Simulation summary

optB88-vdW//PBE0-D3(BJ) run on the gas-phase reaction SiI3OH → SiI2O + HI (remark: the same calculation in ωB97M-V missed its lab check on main-group barriers; the saddle lies below the separated products) finished: ΔH‡ at 298 K for one step = 190.0 kJ/mol
ωB97M(2)//PBE0-D3(BJ) run on the gas-phase reaction Sb(OEt)3 + HF → SbF(OEt)2 + EtOH (remark: not checked against measurements; the reactants first form a complex; the barrier from the reactants' complex may be much higher) finished: ΔH^‡ at 298 K for one step, referenced to isolated reactants = -11.8 kJ/mol
ωB97M-V//PBE0-D3(BJ) run on the gas-phase reaction AsH2(tBu) + NH3 → AsH2(NH2) + isobutane (remark: not checked against measurements; the barrier from the reactants' complex may be much higher) finished: ΔH^‡ at 298 K for one step, referenced to isolated reactants = 268.3 kJ/mol, single-step activation free energy from separated reactants at 298 K and 1 bar = 311 kJ/mol, single-step activation free energy from separated reactants at 500 K and 1 bar = 341 kJ/mol, single-step activation free energy from separated reactants at 700 K and 1 bar = 371 kJ/mol
r2SCAN-D4//PBE0-D3(BJ) run on the gas-phase reaction Ru(CH2CHCH2)2(cod) → Ru(cod) + CH2CHCH2CH2CHCH2, cod: 1,5-cyclooctadiene (remark: the same calculation in ωB97M-V missed its lab check on main-group barriers; the saddle lies below the separated products) finished: ΔH‡ at 298 K for one step = 242.7 kJ/mol
PBE0-D3(BJ)//ωB97X-D3(BJ) run on gas-phase ligand-exchange reaction AlH(CH3)2 + BCl3 → AlH(CH3)Cl + BCl2CH3 (remark: not checked against measurements) finished: activation enthalpy ΔH‡ at 298 K for the singlet pathway from isolated reactants = -2.9 kJ/mol
ωB97M-V//PBE0-D3(BJ) run on gas-phase reaction HiPr-amd → CH3CH(CH3)NC(CH3)NC(CH3)CH3 + H2, HiPr-amd: N,N'-diisopropylacetamidine (remark: this method missed its lab check on main-group barriers) finished: ΔH‡ at 298 K for one step = 229.0 kJ/mol
PBE0-D3(BJ)//ωB97X-D3(BJ) run on gas-phase silylation reaction Hf(CH3O)4 + Si2H6 → Hf(CH3O)3(SiH3) + SiH3OCH3 (remark: not checked against measurements) finished: activation enthalpy ΔH‡ at 298 K for the singlet pathway from isolated reactants = 73.2 kJ/mol
PW6B95-D3(BJ)//ωB97X-D3(BJ) run on protonolysis reaction SiH2I2(g) + CH3OH(g) → SiHI2OCH3(g) + H2(g) (remark: the same calculation in ωB97M-V missed its lab check on activation energies) finished: activation enthalpy ΔH‡ at 298 K for the singlet pathway from isolated reactants = 111.7 kJ/mol
PW6B95-D3(BJ)//ωB97X-D3(BJ) run on gas-phase oxidative addition Ir(C2H4)(acac) + NH3 → IrH(C2H4)(acac)(NH2), acac: acetylacetonate (remark: the same calculation in ωB97M-V missed its lab check on activation energies) finished: activation enthalpy ΔH‡ at 298 K for the singlet pathway from isolated reactants = -52.1 kJ/mol
r2SCAN-D4//ωB97X-D3(BJ) run on gas-phase abstraction reaction of Al(CH3)2Cl with CH3 to give Al(CH2)(CH3)Cl and CH4 (remark: the same calculation in ωB97M-V missed its lab check on activation energies) finished: enthalpy of activation at 298 K (doublet pathway, from separated reactants) = 30.9 kJ/mol
ωB97M-V//ωB97X-D3(BJ) run on gas-phase activation of NH3 by Ir(acac) to give the oxidative addition product IrH(acac)(NH2), acac: acetylacetonate (remark: this method missed its lab check on activation energies) finished: activation enthalpy ΔH‡ at 298 K for the singlet pathway from isolated reactants = -67.7 kJ/mol
PBE0-D3(BJ)//ωB97X-D3(BJ) run on gas-phase protolysis Si(CH3)3(N(CH3)2) + HCl → SiCl(CH3)3 + HN(CH3)2 (remark: the same calculation in ωB97M-V missed its lab check on activation energies) finished: activation enthalpy ΔH‡ at 298 K for the singlet pathway from isolated reactants = 5.2 kJ/mol
CCSD(T)//PBE0-D3(BJ) run on the gas-phase reaction Zn(N(CH3)2)(C2H5) → ZnH(C2H5) + CH3NCH2 (remark: the same calculation in ωB97M-V missed its lab check on main-group barriers) finished: ΔH‡ at 298 K for one step = 169.5 kJ/mol
PBE0-D3(BJ) run on gas-phase reaction AlH2(iBu) → AlH + isobutane (remark: not checked against measurements) finished: enthalpy of activation, ΔH‡, at T = 298 K for one step = 284.6 kJ/mol, entropy of activation at 298 K and 1 bar (one step) = 10 J/(mol K)
r2SCAN-D4//ωB97X-D3(BJ) run on gas-phase ligand exchange via proton transfer RhCl(CO)2 + CH3CH(CH3)OH → Rh(CH3CH(CH3)O)(CO)2 + HCl (remark: the same calculation in ωB97M-V missed its lab check on activation energies; the saddle lies below the separated products) finished: activation enthalpy ΔH‡ at 298 K for the singlet pathway from isolated reactants = 12.1 kJ/mol
PBE0-D3(BJ)//ωB97X-D3(BJ) run on gas-phase reaction CH3CH2OH + Si(OH)(OSiH3)3 → H2O + Si(OSiH3)3(OCH2CH3), second reactant: a molecular model of a lone silanol; surface modeled: silica (remark: not checked against measurements) finished: activation enthalpy ΔH‡ at 298 K for the singlet pathway from isolated reactants = 65.1 kJ/mol